Q: What does r²SCAN give for Ge$_{\mathrm{Ga}}$ in GaAl$_{3}$P$_{4}$ in P-43m, #215 (alloy with an ordered atomic arrangement)?
A: The unpaired-electron count n$_{unp}$ at a net charge of +1 is 0.0 and the unpaired-electron count n$_{unp}$ at a net charge of 0 is 1.